[r²SCAN] LiAgCr2O4 (space group P-3m1): theoretical min. direct gap = 2.05 eV